Simulation summary

| formula | symmetry | system | theory | remark | result |
|---|---|---|---|---|---|
| [Sr(C6H6O7)(H2O)6](aq) | - | dodecahedral, singlet, ligand bound by 2 carboxyl O, protonated at alcohol O and carboxyl O; ligand, in any protonation state: citrate | B3LYP-D4/C-PCM with no outer waters | - | O–H bond length of the H with the most positive partial charge 0.969 Å; zero point energy E_ZP 706.8 kJ mol⁻¹; number of atoms directly bonded to the strontium atom 8 |
| vitreous LaAlO3 | - | reaction La-O + H2 → La-H + H-O of one molecule with one La-O bond, lowest value found among bonds of this type | r²SCAN on r²SCAN+rVV10 geometries | barely checked against measurements; a learned potential made the glass; probably about 0.2 eV too low, to judge by coupled cluster on molecules; the search is unsure in glasses with a metal; the attacked bond doesn't fully break | TS energy (relative to the isolated molecule and bare glass) 0.40 eV |
| the reaction HCOOH* → COOH* + H* on Rh(111) precovered with 1.9 (EtCp) per nm² | - | 1.57 nm² cell | harmonic transition-state theory on RPBE//rev-vdW-DF2 | the reactant is unbound in this method, so this means little | decadic logarithm of the forward rate coefficient in s⁻¹ at 200 °C 7.3; decadic logarithm of the forward rate coefficient in s⁻¹ at 300 °C 8.3; decadic logarithm of the forward rate coefficient in s⁻¹ at 400 °C 9.0 |
| Ru(0001) surface with a 1/4 ML p(2×2) oxygen adlayer in hcp hollow sites | - | C atom (bonded to 3 H and Zn; one of 2 alike) of intact adsorbed ZnMe2, adsorbate coverage of 0.99 per nm² | PBEsol ΔSCF on r²SCAN+rVV10 geometries | not checked against measurements; at best metastable, as a reacted form is lower | ΔBE(C 1s) + Φ(adsorbate-free surface), relative to C coordinated to 3 H and one Zn in gaseous ZnMe2 -1.55 eV |
| Si2N2O | Cmc21 | P on Si's site next to P on Si's site, charge -2, C1 symmetry, local vibrational mode: the 2nd highest of 2, mostly of atoms other than the defect's P, in a phonon gap | RPBE at r²SCAN's lattice | its lab check passed, but had no case like this | harmonic vibrational wavenumber 801 cm-1 |
| amorphous La2Si2O7 | - | one H2O molecule, at one cell's bottleneck, in a ring of 2 La, 3 Si and 5 O atoms, centred 1.29 Å from the nearest atom of the undisturbed glass, closest contact H to O 1.82 Å | transition-state theory on r²SCAN+rVV10 | not checked against measurements; a learned potential made the glass; bonds of the glass change; for the intact gas, which may also react with the glass; a lower path may be missing; uncertain by an order of magnitude or more; a real film may be far more permeable | log10 of that cell's dilute-gas permeability in mol/(m s Pa) at 200 °C -23.3; log10 of that cell's dilute-gas permeability in mol/(m s Pa) at 400 °C -21.0; log10 of that cell's dilute-gas permeability in mol/(m s Pa) at 900 °C -18.7 |
| gas-phase dissociative ionization e⁻ + Sn(hmds)(OH) → Sn(OH) + hmds⁺ (rearranged) + 2 e⁻ | - | hmds: bis(trimethylsilyl)amido | ωB97M-V//ωB97X-D3(BJ) | not checked against measurements | thermodynamic threshold energy at 0 K 9.08 eV |
| MgO | - | fluorine–vacancy complex (FO–VMg), charge 0, spin 1/2, about C4v symmetry, nucleus: O with 5 Mg at 2.01 to 2.06 Å, 3.06 Å from the atom with the most spin, mean of 4 alike | HSE06 | HSE06, which gave the structure, may spread the hole too far | ¹⁷O hyperfine coupling (A_xx + A_yy + A_zz)/3 -2.65 MHz; anisotropic ¹⁷O hyperfine coupling constant b (A∥ = a + 2b) -4.61 MHz; oxygen-17 quadrupole coupling constant (QCC) 1.03 MHz; EFG asymmetry parameter η 0.69; atomic spin population (Voronoi partitioning) 0.026 electrons; integrated s spin density inside the atomic PAW sphere 0.001 electrons |
| α-cristobalite SiO2(101) at a hydroxyl coverage of 4.9 nm⁻² (one OH per silanol Si) | - | reaction O-SiH2I* + O → O-SiHI* + OH (hydrogen abstraction by a radical; following O-H* + SiH2I2 → O-SiH2I* + HI; the grafted Si is bonded to one O of the surface), simulation box cross-sectional area: 1.63 nm2 | r²SCAN+rVV10 | not checked against measurements; a spin crossing wasn't calculated; no saddle was found | ΔE‡ from the start of the reaction path 0.00 eV |
| short-circuited Re(0001)/Pca2_1-Hf0.5Zr0.5O2(001)/Re(0001) heterostructure | - | film thickness 8 cation planes, ordered cation arrangement, misfit strain taken up by hcp Re, sharp interfaces, no domain walls, P measured from cubic fluorite | r²SCAN+rVV10 | this method missed its lab check; the electrode is strained by up to 5.5%; includes any change in the interface's bonding | electron barrier with polarization pointing away from the electrode minus that with it pointing toward the electrode -0.92 eV; effective charge-screening length l_eff -0.064 Å |
| surface reaction H2O_ads → OH_ads + H_ads on Mo(321) with 3.6 × 10¹⁴ cm⁻² of preadsorbed N(CH3)2 | - | slab area 1.11 × 10⁻¹⁴ cm² per cell | RPBE//rev-vdW-DF2 | - | forward barrier E_a,fwd, referenced to the adsorbed reactant 0.45 eV; E_a of the reverse step, with the products adsorbed apart as the reference 2.08 eV; transition-state energy relative to that on the clean surface, both referenced to the gas phase 0.46 eV |
| wurtzite GaN | P63mc | F on N's site next to Fe on Ga's site, charge +1, spin 2, about Cs symmetry, nucleus: Ga with 4 N at 1.91 to 1.95 Å, 3.31 Å from the atom with the most spin | HSE06 | - | e²qQ/h for ⁶⁹Ga -9.47 MHz; EFG asymmetry parameter η 0.77; atomic spin population (Voronoi partitioning) 0.009 electrons; integrated s spin density inside the atomic PAW sphere 0.003 electrons; atomic p spin population ρ_p (PAW sphere) 0.005 electrons; d-projected spin magnetization within the atom's PAW sphere 0.002 electrons |